Simulation summary

At the RPBE ΔSCF on r2SCAN+rVV10 geometries level, a surface Mo atom (bonded to 10 Mo, and to Cl and Ti of the adsorbate; 0.1 Å above the adsorbate-free surface's top heavy atom; one of 3 alike) beside the adsorbed product of the step TiCl3* → TiCl2* + Cl* (earlier: TiCl4 dissociates at its bond to Cl) on bare Mo(110) surface (coverage 0.89 per nm²) (remark: its lab check passed, but had no case like this; the product may have lower forms) shows a core-level Mo 3d5/2 binding energy (from the Fermi level, calibrated to one measured line) of 227.74 eV and a core-level Mo 3d5/2 binding-energy shift (relative to the substrate's own line) of -0.16 eV.